| Formula | Space group | Method | Mo-site μ_spin magnitude (incl. SOC) [Bohr magnetons] |
|---|---|---|---|
| Cs2TlMoCl6 | Fm-3m | r²SCAN+U+rVV10 | 2.14 |